Simulation summary

Within DFT-r2SCAN, an Co atom dissolved interstitially in amorphous ZrO₂ (q = +2 e, Fermi level in mid-gap, arithmetic mean over the global-minimum sites of the cells) (remark: not checked against measurements; a learned potential made the glass) is found to have an E_sol (ref. bulk Co) of -0.45 eV and a solution energy (atomic Co reference) of -5.08 eV.
Within DFT-r2SCAN, an extra Ir atom in silicon-rich hydrogenated amorphous silicon nitride (SiN:H) with 13% H (charge 0, mean over cells' lowest sites) (remark: not checked against measurements; the glass is a bond-switching model; an electronic state is unsure) is found to have an E_sol (ref. bulk Ir) of 0.25 eV and a solution energy (atomic Ir reference) of -6.85 eV.
Within PBEsol on r2SCAN geometries, an extra Rh atom in amorphous Hf2Si2O5N2 (charge +3, Fermi level at mid-gap, mean over cells' lowest sites) (remark: not checked against measurements; a learned potential made the glass; charge or spin leaves the guest in some cells; this method may prefer other sites) is found to have an E_sol (ref. bulk Rh) of 3.59 eV and a solution energy (atomic Rh reference) of -3.08 eV.
One H2O molecule in a-GeS₂ (at the minimum-energy site of one simulation cell, centre 2.49 Å from the closest atom of the guest-free glass, closest contact O···Ge = 1.94 Å) was studied in PBE0-D3(BJ) on r2SCAN+rVV10 geometries (remark: not checked against measurements; a learned potential made the glass), where its E_sol (vs. free gas, < 0 if bound) equals -1.41 eV.
B in an interstitial position in Ti₂CN (I4₁/amd) (most stable site, B next to 1 N and 2 C and 1 Ti, B taken from α-rhombohedral B) was studied in DFT-r2SCAN (remark: not checked against measurements), where its energy of solution ΔE_sol (ZPE not included) equals 3.75 eV.
an extra Rh atom in amorphous Nb2O5 (charge +3, Fermi level at mid-gap, mean over cells' lowest sites) was studied in r2SCAN+rVV10 on r2SCAN geometries (remark: not checked against measurements; a learned potential made the glass), where its E_sol (ref. bulk Rh) equals -0.45 eV and its solution energy (atomic Rh reference) equals -6.24 eV.
Within DFT-r2SCAN, S trapped at a vacancy of Ru in Ru2Al3 (I4/mmm) (S next to 4 Ru and 5 Al, one Al atom moved from its own site to a site of Ru, including the vacancy's formation, S taken from S2 gas, removed Ru referred to the pure element) (remark: not checked against measurements) is found to have an energy of solution ΔE_sol (ZPE not included) of 1.04 eV and a ZPE-corrected solution energy of 1.08 eV.
an extra Bi atom in porous organosilicate glass (SiCOH) with two methyl groups to three Si (charge +1, Fermi level at mid-gap, mean over cells' lowest sites) was studied in DFT-r2SCAN (remark: not checked against measurements; the glass is a bond-switching model), where its E_sol (ref. bulk Bi) equals 3.00 eV and its solution energy (atomic Bi reference) equals 0.72 eV.
Os on the W site in tungsten hemicarbide (P-31m) was studied in RPBE on r2SCAN geometries (remark: not checked against measurements), where its solution energy of Os relative to bulk Os and bulk W equals 1.10 eV.
Rh on the Si site in nickel disilicide (Fm-3m) was studied in DFT-r2SCAN (remark: not checked against measurements; may not be converged with the cell's size), where its solution energy of Rh relative to bulk Rh and bulk Si equals -1.34 eV.
Within DFT-r2SCAN, interstitial Re in IrO2 (P42/mnm) (remark: not checked against measurements; it pushes an atom of Ir off its site) is found to have a dissolution energy of Re, referenced to bulk Re of 4.12 eV.
Within PBEsol on r2SCAN geometries, Fe on the N site in titanium aluminum nitride (TiAlN₂) (I4₁/amd) (alloy with ordered site occupancies) (remark: not checked against measurements) is found to have a Fe impurity formation energy, referenced to bulk Fe and N₂ of 7.82 eV.